DFT results

Crystal, Space group, System, Functional, Remark, Result
Ag4Hg2Sn2Se3STe4, Cm, -, PET-OMAD-S (machine-learned potential), -, "polycrystalline shear modulus in the Voigt-Reuss-Hill approximation 12.48 GPa; E_Hill 34.31 GPa; highest Γ-point phonon frequency of the simulation cell 289.2 cm^-1; Ag2HgSnSe2Te2–Ag2HgSnS2Te2 mixing energy (Fmm2 endmembers as reference) -0.417 meV per atom; ν_H 0.374; speed of sound (longitudinal, polycrystalline) 3.094 km s⁻¹"
hexagonal Te1 Zn1, "P6422, hexagonal", "point defect Rh_Zn, site fraction 1/12", vdW-DF-cx, "doubtful: the moment doesn't fit the electron count, so bands are partly filled on this k-mesh", total spin moment per cell 0.896 μ_B; highest spin moment of any atom 0.497 μ_B
orthorhombic S1 Sc2 Si1, "Cmcm, orthorhombic", "point defect Ge_Si, site fraction 1/8", r²SCAN, -, substitution energy 0.0 eV
tetragonal Cd1 Se4 Te1 Zn4 (100), "I-4m2, tetragonal", film thickness 4.1 Å, HSE06, -, conduction band minimum below the vacuum level 3.2 eV